First-principles data

1. SrGa4Al3 (P4/mmm, No. 123): DFT (r2SCAN) N(EF) 0.27 per eV per atom